| Formula | Space group | Method | Remark | net spin moment [μ_B/atom] |
|---|---|---|---|---|
| HfZnN2 | P3m1 | DFT-r2SCAN | - | 0.0 |
| BiSnK | P63mc | DFT-r2SCAN | - | 0.0 |
| Al8Zn9Na2 | R-3m | DFT-r2SCAN | - | 0.0 |
| InNb6Sb | Pm-3 | DFT-r2SCAN | the magnetic order is undecided | 0.1 |
| RuAl4 | Cmmm | DFT-r2SCAN | - | 0.0 |
| TiSiO4 | Cmc21 | DFT-r2SCAN | - | 0.0 |
| WRe2C2 | P63/mmc | DFT-r2SCAN | - | 0.0 |
| VRh11O18 | P3 | r²SCAN+U | the magnetic order is undecided | 0.1 |
| BeSO4 | I-4 | r²SCAN+rVV10 | - | 0.0 |
| Au6ZrHf | Pmm2 | revTPSS | - | 0.0 |
| CaF2-type Al2Pt | - | DFT-r2SCAN | - | 0.0 |
| CsCdSb | P63/mmc | r²SCAN+rVV10 | - | 0.0 |
| AlP | Ima2 | DFT-r2SCAN | - | 0.0 |
| Sc3Ca4N5 | R-3m | DFT-r2SCAN | - | 0.0 |
| CuTaCOF6 | P213 | r²SCAN+U+rVV10 | - | 0.0 |
| Ho4Li3F15 | Pmma | DFT-r2SCAN | 4f moments left out | 0.0 |
| Y3LiO3N | Pm-3m | DFT-r2SCAN | - | 0.0 |
| Hf4C3 | R-3m | DFT-r2SCAN | - | 0.0 |
| SnAu3 | Pmmn | r²SCAN+rVV10 | - | 0.0 |
| WTaNaKO6 | R3m | DFT-PBEsol | - | 0.0 |
| Si2Se3 | C2 | DFT-r2SCAN | - | 0.0 |
| HfPd2S6 | R-3m | r²SCAN+rVV10 | - | 0.0 |
| Hf3WN6 | Ia-3 | DFT-r2SCAN | - | 0.0 |
| LuNaO2 | R-3m | DFT-HSE06 | - | 0.0 |